With ωB97M-V/SMD//B3LYP-D4, we obtain for the aqueous-phase hydrolysis of the Si-N linkage by water in the Si(CH3)(OH)2-NHSiH3 cluster representing SiCN (associative pathway in pure water, 3 extra explicit H2O) (remark: this method missed its lab check; in ωB97M-V/SMD it lies below a neighboring minimum, so is no barrier from that side) a G_rel of the Si–O bond-forming, H-transfer transition state TS1 (25 °C, zero at separated reactants) of 97.3 kJ mol⁻¹ and a ΔG(separated reactants → TS2) for Si–N bond cleavage with 2 transfers of H at 25 °C of 96.6 kJ mol⁻¹.
Calculations on the SiON wet-etch step in which F⁻ cleaves the Si-O bond of the model cluster Si(OSiH3)2(NH2)-OSiH3 in water (with 3 extra explicit water molecules and 1 M etchant, via an associative route) with LC-ωPBE-D3(BJ)/SMD//B3LYP-D4 (remark: this method missed its lab check; in ωB97M-V/SMD it lies below a neighboring minimum, so is no barrier from that side) yield a relative Gibbs energy of TS1 (Si-F formation, 25 °C, separated reactants taken as zero) of 45.5 kJ mol⁻¹.
With PBE0-D3(BJ)/SMD//B3LYP-D4, we obtain for aq. HO2⁻ oxidation of Ge(SiH3)(OH)2-SiH3 (Ge-Si bond, cluster model for SiGe) (microsolvated by 3 additional H2O, c(etchant) = 1 mol/L, oxidation in multiple steps) (remark: this method missed its lab check; no saddle was found, so a constrained structure stands in for it) a relative Gibbs energy of TS1 (Ge-O formation, 25 °C, separated reactants taken as zero) of 27.1 kJ mol⁻¹.
Calculations on the aqueous cleavage of the Si-N bond of SiF2-NH in the ring SiF2NH(SiH2NH)2 (a cluster model of silicon nitride) by HF with H3O⁺ (associative route in 1 M pre-associated etchant with 3 extra explicit solvent waters) with ωB97M-V/SMD//B3LYP-D4 (remark: this method missed its lab check; in ωB97M-V/SMD it lies below a neighboring minimum, so is no barrier from that side) yield a G_rel of the Si–F bond-forming, H-transfer transition state TS1 (25 °C, zero at separated reactants) of 24.3 kJ mol⁻¹.
Calculations on the breaking of the germanium-germanium bond in GeHF2-GeH3 (a molecular model of germanium) by the HF2⁻ ion in water (with 3 extra explicit water molecules and 1 M etchant, via an associative route) with LC-ωPBE-D3(BJ)/SMD//B3LYP-D4 (remark: this method missed its lab check; no saddle was found, so a constrained structure stands in for it) yield a G_rel of the Ge–F bond-forming, H-transfer transition state TS1 (25 °C, zero at separated reactants) of 31.0 kJ mol⁻¹.
With ωB97M-V/C-PCM//B3LYP-D4, we obtain for the aqueous cleavage of the Si-O bond of C8H24O4Si4 (SMILES C[Si]1(C)O[Si](C)(C)O[Si:1](C)(C)[O:2][Si](C)(C)O1, between its mapped atoms) by acid hydrolysis with H3O⁺ (with 3 extra explicit water molecules and 1 M etchant, via an associative route) (remark: this method missed its lab check; a structure keeps a stray imaginary mode; probably too high, as the hydronium must stay beside the bond) a G_rel of the Si–O bond-forming, H-transfer transition state TS1 (25 °C, zero at separated reactants) of 96.5 kJ mol⁻¹.
Calculations on the oxidation of the Ge–Si bond in Ge(OSiH3)3-SiH3 (a cluster model of native-oxide-covered SiGe) by aqueous peracetic acid (microsolvated by 3 additional H2O, c(etchant) = 1 mol/L, oxidation in multiple steps) with r2SCAN-D4/SMD//B3LYP-D4 (remark: this method missed its lab check; no saddle was found, so a constrained structure stands in for it) yield a relative Gibbs energy of TS1 (Si-O formation, 25 °C, separated reactants taken as zero) of 38.3 kJ mol⁻¹.
With PBE0-D3(BJ)/SMD//B3LYP-D4, we obtain for the reaction of the silicon oxynitride model cluster SiF3-OSi(NH2)3 with aqueous HF2⁻ to break the Si–O bond (with 3 extra explicit water molecules and 1 M etchant, via an associative route) (remark: this method missed its lab check; no saddle was found, so a constrained structure stands in for it) a G_rel of the Si–O bond-forming, H-transfer transition state TS1 (25 °C, zero at separated reactants) of 28.5 kJ mol⁻¹.
Calculations on aqueous-phase scission of the silicon–oxygen bond in SiF3-OSi(OH)F2 (a molecular model for SiO2) by the F⁻ ion (with 3 extra explicit water molecules and 1 M etchant, via an associative route) with ωB97M-V/C-PCM//B3LYP-D4 (remark: this method missed its lab check; no saddle was found, so a constrained structure stands in for it) yield a Gibbs energy change at 25 °C on going from the separated reactants to transition state 1 (Si-O formation accompanied by 2 H transfers) of 5.7 kJ mol⁻¹.
With PBE0-D3(BJ)/SMD//B3LYP-D4, we obtain for the cleavage of the Si–F bond in SiF3-F by aqueous NH3 (with 3 extra explicit water molecules and 1 M etchant, via an associative route) (remark: this method missed its lab check; no saddle was found, so a constrained structure stands in for it; in ωB97M-V/SMD it lies below a neighboring minimum, so is no barrier from that side) a Gibbs energy change at 25 °C on going from the separated reactants to transition state 1 (Si-O formation accompanied by 2 H transfers) of 32.5 kJ mol⁻¹.
Calculations on the reaction of OH⁻ with GeH(GeH3)2-H (a germanium cluster model) in water that breaks the Ge–H bond (4 additional explicit water molecules, 1 M etchant, direct pathway without adduct formation) with r2SCAN-D4/SMD//B3LYP-D4 (remark: this method missed its lab check; no saddle was found, so a constrained structure stands in for it) yield a ΔG(TS1) vs. separated reactants (Ge-O forms, Ge-H breaks, 25 °C) of 120.7 kJ mol⁻¹.
With r2SCAN-D4/SMD//B3LYP-D4, we obtain for the wet-etch step in which aqueous OH⁻ breaks the Si-O bond of the SiO2 cluster model SiF3-OSi(OH)3 (with 3 extra explicit water molecules and 1 M etchant, via an associative route) (remark: this method missed its lab check; the vibrations don't confirm a saddle) a G_rel of the Si–O bond-forming, H-transfer transition state TS1 (25 °C, zero at separated reactants) of -21.7 kJ mol⁻¹.